Simulation summary

RPBE-D3//r2SCAN+rVV10 run on F2 adsorbed on α-cristobalite SiO2(101) with 2.4 OSiMe3 and 2.4 OH per nm², coverage 0.61 per nm², reacted: split into F (on Si) and CH3F (with CH3 from the surface, unbound), 1 F-F bond opened (remark: not checked against measurements; one of several forms of this termination; other products may be lower) finished: reactive adsorption energy from the gas (negative if exothermic) = -6.17 eV
r2SCAN run on amorphous mixed oxide of indium, gallium and zinc in the atomic proportions 2:1:1, Zn atom (bonded to 4 O; 2.63 Å from the defect) at interstitial H (charge -1; as a hydroxyl; nearest metals Ga at 2.3 Å, Ga at 2.4 Å, Zn at 2.6 Å, Zn at 2.6 Å and Zn at 2.6 Å) (remark: such values missed their lab check; a learned potential made the glass; it may ionize in a larger cell; metals trap two of the electrons, and in HSE06 such forms are almost never as stable as charge +1) finished: quadrupole coupling C_Q of ⁶⁷Zn = -20.9 MHz, field-gradient asymmetry η = 0.78
r2SCAN+rVV10 run on unsupported (100) nanosheet comprising 6 cationic layers of antipolar Pbca-ZrO2, 1 adsorbed HF per face per 27 Å² surface unit cell, indices based on a 10.1 × 5.3 × 5.1 Å unit cell (remark: not checked against measurements; sensitive to the arrangement of H) finished: magnitude of the difference between its faces' vacuum levels = 0.02 eV, change in ionisation energy from the bare film (from the bulk band edge, mean of both faces) = 0.55 eV
HSE06 on r2SCAN geometries run on amorphous mixed oxide of indium, gallium and zinc in the atomic proportions 2:1:2, In atom (neighbours O at 2.16, 2.20, 2.21 and 2.21 Å; nearest metal Zn at 3.07 Å; 1.97 Å from the defect) with the most spin in its sphere at an O vacancy (charge +1; the missing O was bonded to 3 In and 1 Zn; nearest metals In at 2.0 Å, Zn at 2.1 Å, In at 2.2 Å, In at 2.6 Å and Zn at 3.6 Å) (remark: not checked against measurements; a learned potential made the glass; this method's Ga and In couplings were 30 to 70% too small in two measured radicals; the isotropic part lacks core polarization; this form is never the stable one in HSE06) finished: isotropic ¹¹⁵In hyperfine coupling = 3755 MHz, principal ¹¹⁵In hyperfine value (smallest in size) = 3661 MHz, principal ¹¹⁵In hyperfine value (middle in size) = 3663 MHz, principal ¹¹⁵In hyperfine value (largest in size) = 3942 MHz
LAK run on D019 Ir3Mo (remark: not checked against measurements) finished: ballistic conductance per area (across the (0001) plane) = 0.761 ×10¹⁵ S/m², ballistic conductance per area (across the (10-10) plane) = 0.752 ×10¹⁵ S/m², ballistic conductance per area (across the (11-20) plane) = 0.747 ×10¹⁵ S/m², ballistic conductance per area (across the (10-11) plane) = 0.845 ×10¹⁵ S/m², ballistic conductance per area (mean over all planes) = 0.804 ×10¹⁵ S/m²
CCSD(T)//ωB97M-V run on the gas-phase reaction TaI5 + NH3 → TaI4(NH2) + HI (remark: not checked against measurements; the barrier from the reactants' complex may be much higher) finished: activation enthalpy at 298 K (one step, from separated reactants) = 29.9 kJ/mol
r2SCAN ΔSCF on r2SCAN+rVV10 geometries run on bare rutile TiO2(110), surface Ti atom (bonded to 5 O, and to N of the adsorbate; 1.0 Å below the adsorbate-free surface's top heavy atom) beside the adsorbed product of the step Hf(NMe2)4 → Hf(NMe2)3* + NMe2*, coverage 0.87 per nm² (remark: its lab check passed, but had no case like this; the product may have lower forms; less sure for a transition metal in a compound) finished: initial-state part of the Ti 2p3/2 shift (relative to the substrate's own line) = -0.51 eV
r2SCAN with semicore states run on amorphous InGaZnO4 generated with a cooling rate of 3 K/ps, Zn atom (bonded to 4 O at 1.89 to 2.09 Å), quenched, defect-free, sample ID 2 (remark: such values missed their lab check; a learned potential made the glass) finished: quadrupole coupling C_Q of ⁶⁷Zn = 21.5 MHz